[DFT (r2SCAN)] tetragonal RhNi2FeN (P4/mmm): L* = 77, color coordinate a* = 1, color parameter b* = 4, CIELAB chroma C* = 4
[DFT (r2SCAN)] tetragonal Ir3Rh2 (I4/mmm), 193Ir nuclear gamma resonance (NGR) spectrum: mean IS (vs. metallic Ir) = 0.34 mm/s
[r²SCAN+U] orthorhombic SnMn3Li2O8 (Cmc21): average partial charge on lithium by Bader partitioning = 0.90 e, average partial charge on manganese by Bader partitioning = 1.89 e, average partial charge on tin by Bader partitioning = 2.56 e, average partial charge on oxygen by Bader partitioning = -1.25 e
[DFT (r2SCAN)] Hf2CuZn (Fm-3m): L* = 76, color coordinate a* = -2, color parameter b* = 3, CIELAB chroma C* = 3